1. Ti2CF2, atomically thin sheet: MS1 density of electronic states g(E) within roughly 0.4 eV on either side of the Fermi level 0.322 states/eV per atom
2. monoclinic SnZn5La2 (P2_1/m), La-site Y (15-fold site), sublattice concentration 1/8: DFT-HSE06 density of electronic states g(E) within roughly 0.4 eV on either side of the Fermi level 0.364 states/eV per atom
3. cubic Zn3Hf3N (Fd-3m), N-site B, sublattice concentration 1/4: DFT-r2SCAN density of electronic states g(E) within roughly 0.4 eV on either side of the Fermi level 0.516 states/eV per atom
4. Ba6RhPd2Au (R3), neutral Pd vacancy (next to 6 Ba and 1 Rh), 30-atom cell: r2SCAN+SOC density of electronic states g(E) within roughly 0.4 eV on either side of the Fermi level 0.625 states/eV per atom